K3U4O13 (I4mm)
functional: r2SCAN+U
calculated smallest valence-to-conduction band separation at the same k-point: 0.65 eV

CaNb2N2 (R-3m), compare: mixture
functional: PBEsol against the same mixture
PBEsol energy relative to the mixture of competing phases: 57 meV per atom

ThV2O6 (I4/mmm)
functional: r2SCAN+rVV10
magnetic moment per atom: 0.00 μB/atom

anti-K2NiF4-type Ca4Bi2O
functional: HSE06 hybrid DFT
calculated smallest valence-to-conduction band separation at the same k-point: 1.76 eV

rubidium tribromide (I4/mcm)
functional: r2SCAN meta-GGA
volume: 37.9 Å3/atom

Ba2RhIr2B2 (C2/m)
functional: r2SCAN meta-GGA
volume: 18.0 Å3/atom

CuSe2S7 (C2)
functional: DFT (PBE)
ΔHf: 0.02 eV/atom

AgGa5Te8 (P-42m)
functional: r2SCAN+rVV10
mass density: 5.71 g/cm^3
decomposition energy (negative if stable): 6 meV per atom
cohesive energy Ec: 3.09 eV/atom

AgZnBS3 (C222_1)
functional: r2SCANh
magnetic moment per atom: 0.00 μB/atom

Cs4KBr5 (R-3m)
functional: r2SCAN+rVV10
calculated Eg: 4.82 eV

CoHfF6 (R-3m)
functional: r2SCAN+U
calculated smallest valence-to-conduction band separation at the same k-point: 4.10 eV

Cs2PbTe2 (Cmc21)
functional: DFT (PBE)
ΔHf: -0.81 eV/atom

KBiCl2F6 (P6_3/mmc)
functional: derived from G₀W₀@HSE06
ΔEg (G₀W₀ − HSE06): 3.21 eV

manganese(II) carbodiimide (R-3m)
functional: r2SCAN+rVV10
calculated smallest valence-to-conduction band separation at the same k-point: 2.29 eV

ZnGeI4 (Pm)
functional: HSE06 hybrid DFT
calculated Eg: 3.02 eV

HgBO2 (P21/c)
functional: r2SCAN+rVV10
bulk modulus B0: 40 GPa